Calculated properties

formula & case & functional & largest Cl-Y-N angle [degrees] \\
\hline
gaseous YCl3(py)⁺ & doublet, cation of: trichloro(pyridine)yttrium & ωB97X-D3(BJ) & 110 \\